Computed values

Within HSE06, a Sc–Ta defect pair (Sc_Hf–Ta_Hf) in orthorhombic HfO₂ in #29 (charge +1, spin 1/2, about C1 symmetry, nucleus: O with 3 Hf at 2.01 to 2.23 Å, 2.57 Å from the atom with the most spin) (remark: the electron may be partly the host's own) is found to have a ¹⁷O A-tensor eigenvalue of smallest magnitude of 0.55 MHz, an intermediate-magnitude principal value of the ¹⁷O hyperfine tensor of 0.83 MHz, a ¹⁷O HFC principal value Aii (greatest in magnitude) of -42.8 MHz and an A_iso^core(¹⁷O) of 12.2 MHz.